According to harmonic transition-state theory on r2SCAN+rVV10//rev-vdW-DF2, AlBrCl2(a) → AlCl2(a) + Br(a) on Al3Sc(111)-Al/Sc (remark: the same calculation in rev-vdW-DF2 missed its lab check on barriers) has a log10(k1/s⁻¹), forward step, T = 200 °C of 11.3, a log10(k1/s⁻¹), forward step, T = 300 °C of 11.6, a log10(k1/s⁻¹), forward step, T = 400 °C of 11.7, a log10 of the reverse reaction rate per site in s⁻¹ at unit coverages and 300 °C of 9.5 and a log10 of the reactive sticking probability at 300 °C of 0.0.

At the harmonic transition-state theory on RPBE//rev-vdW-DF2 level, the reaction CH3NC(CH3)NC* → CH3CNCH3* + CN* on Al/Ni-terminated NiAl(110) shows a log10(k1/s⁻¹), forward step, T = 200 °C of 0.6, a log10(k1/s⁻¹), forward step, T = 300 °C of 2.7, a log10(k1/s⁻¹), forward step, T = 400 °C of 4.2 and a log10 of the reverse reaction rate per site in s⁻¹ at unit coverages and 300 °C of 7.0.

According to harmonic transition-state theory on optB88-vdW//rev-vdW-DF2, the RhCl(CO)2 + AlI3 → AlClI3 + Rh(CO)2 reaction with all species adsorbed on Al/Rh-terminated RhAl(110) (remark: the same calculation in rev-vdW-DF2 missed its lab check on barriers; close to its periodic image, so may depend on the cell's size; no saddle, as the path falls straight to the products) has a log10 of the forward rate coefficient in s⁻¹ per surface site at 200 °C, for unit coverages of the reactants of -9.6, a log10 of the forward rate coefficient in s⁻¹ per surface site at 300 °C, for unit coverages of the reactants of -5.7, a log10 of the forward rate coefficient in s⁻¹ per surface site at 400 °C, for unit coverages of the reactants of -2.9 and a log10 of the reverse reaction rate per site in s⁻¹ at unit coverages and 300 °C of -9.2.

At the harmonic transition-state theory on r2SCAN+rVV10//rev-vdW-DF2 level, the reaction Ni(tmeda)Cl2* + SiI3* → Ni(tmeda)Cl* + SiClI3* on Ni/Si-terminated NiSi(111) (tmeda: tetramethylethylenediamine) (remark: the same calculation in rev-vdW-DF2 missed its lab check on barriers; the path may rise further; only an estimate, as no saddle converged) shows a log10 of the forward rate coefficient in s⁻¹ per surface site at 200 °C, for unit coverages of the reactants of 4.1, a log10 of the forward rate coefficient in s⁻¹ per surface site at 300 °C, for unit coverages of the reactants of 5.5, a log10 of the forward rate coefficient in s⁻¹ per surface site at 400 °C, for unit coverages of the reactants of 6.4 and a log10 of the reverse reaction rate per site in s⁻¹ at unit coverages and 300 °C of 6.2.

According to harmonic transition-state theory on r2SCAN+rVV10//rev-vdW-DF2, the reaction COOH* → CO* + OH* on Mo(111) (remark: the same calculation in rev-vdW-DF2 missed its lab check on barriers) has a log10(k1/s⁻¹), forward step, T = 200 °C of 11.2, a log10(k1/s⁻¹), forward step, T = 300 °C of 11.6, a log10(k1/s⁻¹), forward step, T = 400 °C of 11.8 and a log10 of the reverse reaction rate per site in s⁻¹ at unit coverages and 300 °C of 1.3.

According to harmonic transition-state theory on r2SCAN+rVV10//rev-vdW-DF2, the reaction Al(acac)(CH3)* → Al(CH3)* + acac* on Ni(111) (acac: acetylacetonate) (remark: the same calculation in rev-vdW-DF2 missed its lab check on barriers) has a log10(k1/s⁻¹), forward step, T = 200 °C of 3.5, a log10(k1/s⁻¹), forward step, T = 300 °C of 5.2, a log10(k1/s⁻¹), forward step, T = 400 °C of 6.4 and a log10 of the reverse reaction rate per site in s⁻¹ at unit coverages and 300 °C of 11.6.

At the harmonic transition-state theory on RPBE//rev-vdW-DF2 level, the reaction TiCpN* → Ti(Cp)* + N* on N/Ti-terminated TiN(100) shows a log10(k1/s⁻¹), forward step, T = 200 °C of -15.9, a log10(k1/s⁻¹), forward step, T = 300 °C of -10.7, a log10(k1/s⁻¹), forward step, T = 400 °C of -7.0 and a log10 of the reverse reaction rate per site in s⁻¹ at unit coverages and 300 °C of 11.6.

According to harmonic transition-state theory on optB88-vdW//rev-vdW-DF2, N2H4* + Cl* -> NH2NH* + HCl* on W (110) (remark: the same calculation in rev-vdW-DF2 missed its lab check on barriers) has a log10 of the forward rate coefficient in s⁻¹ per surface site at 200 °C, for unit coverages of the reactants of -1.1, a log10 of the forward rate coefficient in s⁻¹ per surface site at 300 °C, for unit coverages of the reactants of 1.4, a log10 of the forward rate coefficient in s⁻¹ per surface site at 400 °C, for unit coverages of the reactants of 3.2 and a log10 of the reverse reaction rate per site in s⁻¹ at unit coverages and 300 °C of 8.1.

At the harmonic transition-state theory on r2SCAN+rVV10//rev-vdW-DF2 level, the reaction Ir(MeCp)* → Ir* + (MeCp)* on Ir(111) (remark: the same calculation in rev-vdW-DF2 missed its lab check on barriers; DFT didn't follow the whole path) shows a log10(k1/s⁻¹), forward step, T = 200 °C of -2.3, a log10(k1/s⁻¹), forward step, T = 300 °C of -0.1, a log10(k1/s⁻¹), forward step, T = 400 °C of 1.5 and a log10 of the reverse reaction rate per site in s⁻¹ at unit coverages and 300 °C of 7.5.

At the harmonic transition-state theory on optB88-vdW//rev-vdW-DF2 level, the reaction Me-amd* + HI* → HMe-amd* + I* on Ru(0001) (HMe-amd: N,N'-dimethylacetamidine, Me-amd: N,N'-dimethylacetamidinate) (remark: the same calculation in rev-vdW-DF2 missed its lab check on barriers) shows a log10 of the forward rate coefficient in s⁻¹ per surface site at 200 °C, for unit coverages of the reactants of 8.9, a log10 of the forward rate coefficient in s⁻¹ per surface site at 300 °C, for unit coverages of the reactants of 9.3, a log10 of the forward rate coefficient in s⁻¹ per surface site at 400 °C, for unit coverages of the reactants of 9.6 and a log10 of the reverse reaction rate per site in s⁻¹ at unit coverages and 300 °C of -4.4.

According to harmonic transition-state theory on optB88-vdW//rev-vdW-DF2, CH2CHC(ads) → CHCHC(ads) + H(ads) on Si-terminated C54-phase TiSi2(111) (remark: the same calculation in rev-vdW-DF2 missed its lab check on barriers) has a log10(k1/s⁻¹), forward step, T = 200 °C of 4.8, a log10(k1/s⁻¹), forward step, T = 300 °C of 6.2, a log10(k1/s⁻¹), forward step, T = 400 °C of 7.3 and a log10 of the reverse reaction rate per site in s⁻¹ at unit coverages and 300 °C of 5.5.

At the harmonic transition-state theory on rev-vdW-DF2 level, the conversion of Al(CH3CH(CH2)CH3)2 and RuCl4 into Al(CH3CH(CH2)CH3)2Cl and RuCl3 (all adsorbed) on the aluminum-terminated (100) face of RuAl (remark: this method missed its lab check on barriers; the barrier may be too low, as DFT didn't follow the whole path) shows a log10 of the forward rate coefficient in s⁻¹ per surface site at 200 °C, for unit coverages of the reactants of 10.3, a log10 of the forward rate coefficient in s⁻¹ per surface site at 300 °C, for unit coverages of the reactants of 10.6 and a log10 of the forward rate coefficient in s⁻¹ per surface site at 400 °C, for unit coverages of the reactants of 10.9.

According to harmonic transition-state theory on r2SCAN+rVV10//rev-vdW-DF2, the reaction Ta(NH)Cl* → Ta(HCl)N* on N-terminated ε-TaN(10-11) (remark: the same calculation in rev-vdW-DF2 missed its lab check on barriers; only an estimate, as no saddle converged) has a log10(k1/s⁻¹), forward step, T = 200 °C of -15.8, a log10(k1/s⁻¹), forward step, T = 300 °C of -10.7, a log10(k1/s⁻¹), forward step, T = 400 °C of -7.1 and a log10(k_rev/s⁻¹) at 300 °C of 10.4.

According to harmonic transition-state theory on optB88-vdW//rev-vdW-DF2, the reaction Rh(acac)(CO)* → Rh(CO)* + acac* on Rh(211) (acac: acetylacetonate) (remark: the same calculation in rev-vdW-DF2 missed its lab check on barriers) has a log10(k1/s⁻¹), forward step, T = 200 °C of 7.9, a log10(k1/s⁻¹), forward step, T = 300 °C of 8.6, a log10(k1/s⁻¹), forward step, T = 400 °C of 9.1 and a log10 of the reverse reaction rate per site in s⁻¹ at unit coverages and 300 °C of 8.4.

At the harmonic transition-state theory on r2SCAN+rVV10//rev-vdW-DF2 level, the splitting of Al(CH3)3* into Al(CH3)2* and CH3* on the aluminum-terminated (001) face of theta-CuAl2 after preadsorption of 21.9 copper atoms per square nanometer (in-plane cell area 1.46 nm²) (remark: the same calculation in rev-vdW-DF2 missed its lab check on clean surfaces' barriers; the surface itself rearranges; the layer rearranges into a lower form than its reference; an adsorbed state may be short-lived; the layer has a lower arrangement that the search missed; the barrier may be too high, as the path starts above the reactants' lowest state; counts from the reactant's rearranged layer; the top may be too high, as its layer is in a higher form than the reactant's; the layer is metastable) shows a log10(k1/s⁻¹), forward step, T = 200 °C of 8.5, a log10(k1/s⁻¹), forward step, T = 300 °C of 9.3 and a log10(k1/s⁻¹), forward step, T = 400 °C of 9.8.

At the harmonic transition-state theory on r2SCAN+rVV10//rev-vdW-DF2 level, splitting of SiH3SiH2SiH2* into SiH2SiH2* + SiH3* on the mixed cobalt/silicon-terminated CoSi(100) surface (remark: the same calculation in rev-vdW-DF2 missed its lab check on barriers; an adsorbate has partly split; the slab's lower magnetic state isn't used) shows a log10(k1/s⁻¹), forward step, T = 200 °C of 7.9, a log10(k1/s⁻¹), forward step, T = 300 °C of 8.7 and a log10(k1/s⁻¹), forward step, T = 400 °C of 9.3.